First-principles data

ordered Ga₀.₅Al₀.₅P in P4̄m2, No. 115 was studied in PET-OMAD-S (machine-learned potential), where its bulk modulus equals 80 GPa.

dolomite CaMgC2O6 in R-3 (-2% biaxial strain in the (0001) plane) was studied in HSE06@PBE, where its theoretical smallest direct gap equals 7.681 eV.

Within GGA-PBEsol, potassium dichloroiodate in R3̄m, No. 166 is found to have a hole mass (harmonic mean over directions) of 1.267 m_e, a shear modulus (Hill average) of 3.56 GPa, a Young's modulus (Hill average) of 9.66 GPa, an elastic constant C11 of 18.08 GPa and an elastic constant C12 of 13.63 GPa.

Within MACE-MPA-0 (machine-learned potential), WTaCuAl₅ in P4/mmm, No. 123 is found to have a formation energy of -0.16 eV/atom.